Calculated properties

At the PBE+D3 level, cubic N4Si3 (remark: doubtful: it includes the strain energy of another functional's geometry) shows an energy relative to the P63/m structure of 113.9 meV/atom.